CrPt₄ (I4/m, no. 87) by r²SCAN (remark: not the ground state) => electronic density of states near the Fermi level (within about 0.2 eV) 1.270 states/eV per atom, spin polarisation in the vicinity of the Fermi level 37.38 %, largest on-site spin moment 3.074 Bohr magnetons
Au₂PdIn (I4/mmm, no. 139) by HSE06 => electronic density of states near the Fermi level (within about 0.2 eV) 0.291 states/eV per atom, mean Fermi speed 12.43 10⁵ m/s, modulus of rigidity (Hill average) 23.80 GPa, polycrystalline Young's modulus (Hill) 67.34 GPa, C11 164.4 GPa, C12 151.3 GPa
C₇H₃IN₄ (P2₁, no. 4), at p = 4.5 GPa by BEEF-vdW (remark: doubtful) => CBM effective mass 3.05 m₀
Sn₃CuAg₂ (R3̄c, no. 167) by r²SCAN => formation energy 0.10 eV atom⁻¹